DFT results

- magnesium hafnium titanium oxide (Mg₂Hf₃TiO₁₀) (Cm): r2SCAN formation energy -3.57 eV/atom
- CoBaSeSO₈ (Cm): WC (remark: doubtful: it includes the strain energy of another functional's geometry) formation energy -1.44 eV/atom
- NbSn2PtTe7Se (Pm): LDA (remark: doubtful: it includes the strain energy of another functional's geometry) formation energy -0.20 eV/atom
- intermetallic RuNi₂Ga₃ (P4/mmm): PBEsol formation energy -0.39 eV/atom
- Ba₂N₆BrCl (Pm): LDA (remark: doubtful: it includes the strain energy of another functional's geometry) formation energy -1.16 eV/atom
- magnesium ruthenium hydride (Mg₂RuH₆) (Fm3̄m): PBEsol formation energy -0.40 eV/atom
- intermetallic HfTi₃Ir₂Al₁₆ (I4mm): r2SCAN formation energy -0.53 eV/atom
- ScZr2Al3 (Imma): PBEsol formation energy -0.46 eV/atom
- WSiC₂ (R3m): PET-MAD-S 1.6 (machine-learned potential) formation energy 0.14 eV/atom
- intermetallic Ti₂V₂Ir (I4/mmm): optPBE-vdW (remark: doubtful: it includes the strain energy of another functional's geometry) formation energy -0.45 eV/atom
- SnC₂Si₅ (P4̄2m): PET-OMAD-S (machine-learned potential) (remark: doubtful: it relaxed to a cell whose proportions differ from the given one's by over 8%) formation energy 0.33 eV/atom
- Hg₂CdSe₂Te (Cmc2₁): r²SCAN+D3(BJ)-ATM (remark: doubtful: it includes the strain energy of another functional's geometry) formation energy -0.35 eV/atom
- magnesium cadmium zinc sulfide (Mg₂Cd₂ZnS₅) (Imm2): r2SCAN formation energy -1.19 eV/atom
- intermetallic Ti₃IrCo₂ (P3̄m1): PBEsol formation energy -0.57 eV/atom
- intermetallic IrNi₆Cu₅ (Immm): optPBE-vdW (remark: doubtful: it includes the strain energy of another functional's geometry) formation energy 0.07 eV/atom
- tungsten indium oxide (WInO₄) (Cmmm): HSE06 (remark: doubtful: it includes the strain energy of another functional's geometry) formation energy -1.77 eV/atom
- cadmium zinc tin arsenide (CdZnSn₂As₄) (I4̄): PBEsol+D3(BJ) (remark: doubtful: it includes the strain energy of another functional's geometry) formation energy -0.05 eV/atom
- PdAuAg4 (C2/m): r2SCAN formation energy -0.09 eV/atom
- Ir₂PtCoGe₂Si₆ (Pm): HSE06 formation energy -0.42 eV/atom
- intermetallic La₂PdAl₆ (P3̄m1): PBEsol formation energy -0.53 eV/atom
- CdAs2 (P41212): HSE06 formation energy -0.16 eV/atom [measured: CdAs2 (I4122): formation enthalpy -0.0607 eV/atom (298 K)]
- Ti4Mo (P21/m): rev-vdW-DF2 (remark: doubtful: it includes the strain energy of another functional's geometry) formation energy 0.00 eV/atom
- monoclinic tungstic oxide (P2₁/c): PBEsol formation energy -2.21 eV/atom [measured: formation enthalpy -836.8 kJ/mol, or -2.168 eV/atom (298 K, summed from stepwise oxidation enthalpies)]
- Cu₂SnS₃ (dicopper tin trisulfide) (Fdd2): PET-OMat-S (machine-learned potential) formation energy -0.34 eV/atom [measured: Cu2SnS3 (phase not stated): formation enthalpy -263.79 kJ/mol, or -0.45567 eV/atom (298 K, from measured reaction enthalpy plus reference data)]
- intermetallic ZrAu₂Al (P6₃/mmc): r2SCAN formation energy -0.61 eV/atom
- intermetallic Fe₂Ir (C2/m): r²SCAN+rVV10 formation energy -0.09 eV/atom
- niobium telluride (Nb₂Te) (P4/nmm): rev-vdW-DF2 (remark: doubtful: it includes the strain energy of another functional's geometry) formation energy -0.22 eV/atom
- aluminum silicide (Al₈Si) (I4/mmm): LDA (remark: doubtful: it includes the strain energy of another functional's geometry) formation energy 0.03 eV/atom
- cobalt titanium silicide (CoTi₂Si₂) (P4/mbm): PBEsol formation energy -0.83 eV/atom
- SnMg₄GeO₈ (F4̄3m): r2SCAN formation energy -2.56 eV/atom
- Cd₆S₄TeSe (C2): BLYP (remark: doubtful: it includes the strain energy of another functional's geometry) formation energy -0.45 eV/atom
- Al₃Tl₃Se₄Te₂ (Cm): rVV10 formation energy -0.34 eV/atom